Computed values

| formula | symmetry | case | functional | remark | result | experimental value |
|---|---|---|---|---|---|---|
| Ba2ZnNAs | P21/m, no. 11 | - | PBEsol | - | polycrystalline shear wave velocity 2.070 km/s; Debye temperature from elastic constants 234.2 K | - |
| Hg3Zn12S3As2Se10 | Cm, no. 8 | middle pair | PBEsol | doubtful | net magnetic moment of the simulation cell (spin only) 0.133 μ_B; maximum spin magnetic moment on a single atom 0.025 μ_B | - |
| Al2B2P3Sb | R3m | - | HSE06 | - | electron effective mass m* 0.36 m_0 | - |
| Mg2La | P63/mmc, no. 194 | V_{Mg}⁰ (site 1 of 2), 36-atom cell, La-rich | HSE06 | doubtful: it includes the strain energy of another functional's geometry | ΔE_f 1.07 eV | - |
| Sc4CoZnGa2 | R-3m | neutral Zn-on-Co antisite, 32-atom cell | vdW-DF-cx | - | electronic density of states near the Fermi level (within about 0.4 eV) 0.593 states/eV per atom; DOS spin polarization near E_F 5.31 %; net magnetic moment of the simulation cell (spin only) 1.481 μ_B; maximum spin magnetic moment on a single atom 0.873 μ_B | - |
| Hf4Ti4Al15Ga | Cm | far pair | HSE06 | - | electronic density of states near the Fermi level (within about 0.4 eV) 0.248 states/eV per atom | - |
| SrPdAgSi2 | I-4m2, no. 119 | - | HSE06 | doubtful: it includes the strain energy of another functional's geometry | enthalpy of formation -0.51 eV per atom | - |
| InAlSe2 (001) surface | C2/c, no. 15 | 7.4 Å film | PBEsol | - | ionisation energy 4.76 eV | - |
| 2H-silicon carbide | P63mc, no. 186 | - | r2SCAN | - | median energy of optical transitions 7.981 eV | - |
| La10Sn3Sb3 | P-62m, no. 189 | V_{La}⁰ (next to 10 La, 3 Sb and 2 Sn), 32-atom cell, from the pure elements | PBEsol | - | ΔE_f 2.42 eV | - |
| Ir3Rh | P63/mmc | (0001) surface, 4.4 Å film | LDA | - | electronic density of states near the Fermi level (within about 0.2 eV) 1.480 states/eV per atom | - |
| UPO4Cl | Cmcm, no. 63 | - | PBEsol | - | maximum spin magnetic moment on a single atom 1.641 μ_B | - |
| Ba2Sr3In5Sn | P-6m2, no. 187 | V_{Sr}⁰ (5-fold site), 33-atom cell, from the pure elements | HSE06 | doubtful: it includes the strain energy of another functional's geometry | ΔE_f 2.07 eV | - |
| Ba2CaZn11 | Immm, no. 71 | - | PBEsol | - | ρ 5.845 g/cc; ⟨d_NN⟩ 2.703 Å; cell length a 4.336 Å; b lattice parameter 9.164 Å; c 14.78 Å; mean interatomic distance between calcium and its 17 nearest neighbouring atoms 3.317 Å | - |
| gamma-InSe | R3m | Hf substituting for In (site 2 of 2), 1 in 14 | r²SCAN+D3(BJ) | - | calculated largest gap near E_F 0.574 eV; calculated ε(lowest unoccupied) − ε(highest occupied) 0.000 eV | undoped InSe (γ, R3m): band gap 1.25 eV (single crystal, 298 K, PL peak energy, exfoliated multilayer flake about 20 nm thick, photoluminescence) |
| n = 2 Ruddlesden–Popper Sr3Ti2O7 | - | Zr_{Ti}, 1 in 8 | r²SCAN+D3(BJ)-ATM | - | ΔE_sub -0.07 eV | - |
| indium sulphide (In2S3) | Fddd, no. 70 | (010) slab, 5.4 Å film | PBEsol | - | surface energy γ 0.23 J m⁻² | - |
| SrRhZn (100) surface | P4/nmm, no. 129 | 11.2 Å film | r²SCAN+rVV10+SOC | - | calculated electronic band gap 0.00 eV | - |
| YbZnSn | - | thin film exposing the (11-20) face, about 9 Å thick, with In for the outermost Sn | r2SCAN | doubtful | electronic density of states near the Fermi level (within about 0.2 eV) 1.706 states/eV per atom | - |
| A15 Mo3Pt | - | - | r2SCAN | - | electronic density of states near the Fermi level (within about 0.4 eV) 0.984 states/eV per atom | - |
| Ta3WRu2 | P4/mmm | (101) surface, 6.0 Å film | PBEsol | - | workfunction 4.37 eV | - |
| Ti5VC3N3 | Pm | O substituting for N (next to 5 Ti and 1 V), 1 in 6 | r2SCAN | - | cell length a 4.255 Å; b lattice parameter 4.244 Å; c 6.756 Å; doped-site bond distance d_avg, averaged over the 6 nearest neighbours 2.216 Å; per-atom volume change ΔV/V_0 0.341 % | - |
| KAlSe2 | C2/c, no. 15 | - | HSE06 | - | energy at which optical absorption first reaches 10 per micrometre 4.810 eV; reflectance R at λ = 589 nm 11.65 %; n(589 nm) 2.037; k at 589 nm 0.000; n(193 nm) 2.538; k at 193 nm 1.172 | - |
| Ba4SbI5 (100) surface | C2/m, no. 12 | 10.1 Å film | r2SCAN | - | ionisation energy 4.24 eV | - |
| AuNiBi | F-43m, no. 216 | Au_{Bi}⁰, 24-atom cell | r2SCAN | - | mean radial displacement of the defect's first coordination shell (positive outward) 0.009 Å; displacement d_max of the most displaced host atom 0.114 Å | - |
| Rh2Pt (110) surface | I4/mmm, no. 139 | 9.5 Å film | PET-OMAD-S (machine-learned potential) | - | surface energy γ 2.47 J m⁻² | - |
| C49 TiSi2 | Cmcm | - | HSE06 | - | electronic density of states near the Fermi level (within about 0.4 eV) 0.210 states/eV per atom | - |
| Mg2CdS2Se | Cmc21 | - | MACE-MPA-0+D3(BJ) (machine-learned potential) | - | lowest zone-centre optic mode frequency (negative when imaginary) 44.90 cm^-1 | - |
| ZrTiN2 | I41/amd | - | PET-OMAD-S (machine-learned potential) | - | volume per atom 10.6 Å3/atom | - |
| CaH2PbO2Br2 | Cm, no. 8 | S_{O} (3-fold site), 1 in 8 | GW (G0W0 from r²SCAN) | - | calculated largest gap near E_F 4.425 eV; calculated ε(lowest unoccupied) − ε(highest occupied) 4.425 eV | - |
| Mg7AgSi4 | Cm | middle pair | LDA | - | electronic density of states near the Fermi level (within about 0.4 eV) 0.284 states/eV per atom | - |
| BaPd2Sb2 (100) surface | P4/nmm, no. 129 | 7.1 Å film | HSE06 | - | calculated electronic band gap 0.00 eV | - |